First-principles data

1. Ba3Al2Sn3 (space group Cmcm): r2SCAN C44 20.9 GPa, C55 30.1 GPa, C66 16.5 GPa